Computed values

Formula  Symmetry  Case  Theory  Result
C2N2VW3  R-3m, rhombohedral  lattice parameters set to Ti3VC2N2 values  MS-B86bl  density of states within about 0.2 eV of the Fermi energy 0.558 states/eV per atom
NiOZr3  Cmcm, orthorhombic  +0.75% (010) biaxial strain  DFT (r2SCAN)  density of states within about 0.2 eV of the Fermi energy 0.658 states/eV per atom; strain energy 1.683 meV atom⁻¹; mean in-plane stress σ∥ (positive = tensile) 2.164 GPa
IrPtRh2  I4/mmm, tetragonal  -  hybrid DFT (HSE06)  density of states within about 0.2 eV of the Fermi energy 0.851 states/eV per atom; mean magnitude of the group velocity on the Fermi surface 5.699 10⁵ m/s
AlRu3  Fm-3m, cubic  lattice parameters set to Fe3Al values  DFT (r2SCAN)  density of states within about 0.2 eV of the Fermi energy 0.995 states/eV per atom; mean magnitude of the group velocity on the Fermi surface 2.176 10⁵ m/s
Ga4TiV2  I4/mmm, tetragonal  -  WC  density of states within about 0.2 eV of the Fermi energy 0.409 states/eV per atom
S2Se4Ti3  P3m1, trigonal  +1% (0001) biaxial strain  rVV10  density of states within about 0.2 eV of the Fermi energy 0.286 states/eV per atom; strain energy 1.676 meV atom⁻¹; mean in-plane stress σ∥ (positive = tensile) 1.224 GPa
Pt2SSe5Ta  P3m1, trigonal  -  HSE12+SOC  density of states within about 0.2 eV of the Fermi energy 0.190 states/eV per atom
Mg4NiRh  Cmmm  -1% biaxial strain in the (010) plane  DFT (r2SCAN)  density of states within about 0.2 eV of the Fermi energy 0.357 states/eV per atom; strain energy 1.321 meV atom⁻¹; mean in-plane stress σ∥ (positive = tensile) -1.280 GPa
MoTaW3  I4mm, tetragonal  -  rev-vdW-DF2  density of states within about 0.2 eV of the Fermi energy 0.342 states/eV per atom
HfMg5  Cmmm, orthorhombic  -  vdW-DF3-opt2  density of states within about 0.2 eV of the Fermi energy 0.660 states/eV per atom
AgAlCsF6  C2, monoclinic  -  PBEsol+D3  density of states within about 0.2 eV of the Fermi energy 0.687 states/eV per atom
Ge5C3  Cm  -1% biaxial strain in the (001) plane  DFT (LDA)  density of states within about 0.2 eV of the Fermi energy 0.111 states/eV per atom; strain energy 2.236 meV atom⁻¹; mean in-plane stress σ∥ (positive = tensile) -2.291 GPa
Ti2W  I4/mmm, tetragonal  +3% biaxial (001) strain at constant perpendicular cell length  vdW-DF2  density of states within about 0.2 eV of the Fermi energy 1.976 states/eV per atom; mean magnitude of the group velocity on the Fermi surface 2.263 10⁵ m/s; strain energy 26.21 meV atom⁻¹; mean in-plane stress σ∥ (positive = tensile) 7.954 GPa
B2TiW  Amm2, orthorhombic  -  rev-vdW-DF2  density of states within about 0.2 eV of the Fermi energy 0.218 states/eV per atom; mean magnitude of the group velocity on the Fermi surface 4.627 10⁵ m/s
Al2Ru3Si  P4/mmm, tetragonal  lattice parameters set to Co3Al2Si values  BEEF-vdW  density of states within about 0.2 eV of the Fermi energy 0.493 states/eV per atom
GeRu3Si2  P4/mmm, tetragonal  -  DFT (LDA)  density of states within about 0.2 eV of the Fermi energy 0.155 states/eV per atom
HfMn4Zr  F-43m, cubic  -  hybrid DFT (HSE06)  density of states within about 0.2 eV of the Fermi energy 0.668 states/eV per atom; DOS spin polarization near EF -39.65 %; maximum atom-resolved spin moment 3.816 Bohr magnetons
B2Rh2Zn  I4/mmm, tetragonal  -  WC  density of states within about 0.2 eV of the Fermi energy 0.245 states/eV per atom
Al3Ir2Rh  Cmmm, orthorhombic  -  optB88-vdW  density of states within about 0.2 eV of the Fermi energy 0.353 states/eV per atom
TiN  P-6m2  on the lattice of MoN  r²SCAN+rVV10  density of states within about 0.2 eV of the Fermi energy 0.251 states/eV per atom; mean magnitude of the group velocity on the Fermi surface 3.539 10⁵ m/s; DOS spin polarization near EF 4.01 %; maximum atom-resolved spin moment 0.604 Bohr magnetons
GeNbNi  P6_3mc, hexagonal  lattice parameters set to ZrNiGe values  MS-B86bl  density of states within about 0.2 eV of the Fermi energy 0.672 states/eV per atom
T′-phase lanthanum copper oxide  -  +2% (001) biaxial strain  DFT (r2SCAN)  density of states within about 0.2 eV of the Fermi energy 0.115 states/eV per atom; strain energy 11.34 meV atom⁻¹; mean in-plane stress σ∥ (positive = tensile) 6.163 GPa
CuHf4Zn  P4/mmm, tetragonal  -  hybrid DFT (HSE06)  density of states within about 0.2 eV of the Fermi energy 0.428 states/eV per atom
TaV4W  Cmmm, orthorhombic  -  AM05  density of states within about 0.2 eV of the Fermi energy 1.366 states/eV per atom